| Crystal | Space group | System | Method | Remark | Electron affinity [eV] | experimental value |
|---|---|---|---|---|---|---|
| cubic GaAs (1 1 0) | - | 16.1 Å thick film | GGA-PBEsol | - | 4.09 | electron affinity = 4.07 eV (single crystal, (110) face, photoelectric threshold minus gap) |
| ordered Al0.4Ga0.6P (1 0 0) | #119 | 5.8 Å thick film | GGA-PBE | - | 5.02 | - |
| CdHgZnTe3 | Imm2 | (100) surface, 9.0 Å film | DFT-LDA | - | 4.09 | - |
| ordered In0.8Ga0.2Bi (1 0 0) | #119 | 4.8 Å thick film | r2SCAN meta-GGA | - | 3.88 | - |
| Hf2TiS3Se3 | #8 | freestanding sheet, 1 layer thick | HSE06 hybrid DFT | - | 5.11 | - |
| SnSi3 | R3m | (11-20) surface, 8.1 Å film, hydrogen-capped | HSE06@PBE | - | 3.25 | - |
| Ga2BAs3 (1 0 0) | #44 | 7.6 Å thick film | HSE06 hybrid DFT | - | 4.08 | - |
| ordered MgCl1.5Br0.5 (11-20) | #187 | 8.6 Å thick film | GGA-PBEsol | - | 3.53 | - |
| ordered SnSe0.5S1.5 | #164 | freestanding sheet, thickness of 3 layers | DFT-LDA | - | 5.56 | - |
| HfSSe | P3m1 | sheet, 1 layer | PBE+D3(BJ) | - | 5.00 | - |
| AsSbSe2Te | #160 | freestanding sheet, 1 layer thick | r2SCAN+D3(BJ) | doubtful | 4.70 | - |
| Al2AsBi (11-20) | #156 | 10.7 Å thick film | GGA-PBE | - | 3.79 | - |
| Mg2PBr (11-20) | #160 | 8.5 Å thick film | HSE06@PBE | - | 3.80 | - |
| GeSi5 (0 1 0) | #44 | H-passivated thin film, t = 5.8 Å | PBE0@PBE | - | 2.64 | - |
| ordered Mg0.5Zn0.5O (0 0 1) | #141 | 10.6 Å thick film | PBE0@PBE | - | 2.39 | - |
| 2H ε-GaSe | - | freestanding sheet, thickness of 3 layers | r2SCAN+D3(BJ) | - | 3.82 | GaSe (phase not stated): electron affinity = 3.35 eV |
| ordered Sc2Se1.5Te1.5 | - | neutral Se-on-Te antisite (3-fold site) in a sheet, 20-atom simulation cell | HSE06 hybrid DFT | - | 4.50 | - |
| CeO2 (1 0 0) | #141 | 4.2 Å thick film | revPBE+D3(BJ) | - | 3.98 | CeO2 (Fm-3m): electron affinity = 4 eV (from conduction band minimum versus vacuum) |
| zinc-blende Si0.5Ge0.5 (1 1 0) | - | H-passivated thin film, t = 9.8 Å | revPBE | - | 3.33 | - |
| InBP2 (11-20) | #156 | 3.7 Å thick film | GGA-PBE | - | 4.35 | - |
| CuTe2Br | P21/c | (010) surface, 12.0 Å film | GGA-PBE | - | 5.23 | - |
| Ga2O3 (11-20) | #148 | 10.2 Å thick film | RPBE | - | 5.36 | Ga2O3 (β): electron affinity = 4 eV (bulk) |
| Al2O3 (11-20) | #148 | 9.6 Å thick film | GGA-PBE | - | 3.53 | Al2O3 (phase not stated): electron affinity = 1.35 eV |
| wurtzite GaP (11-20) | #186 | 9.6 Å thick film | GGA-PBEsol | - | 3.96 | GaP (cubic, F-43m): electron affinity = 3.8 eV |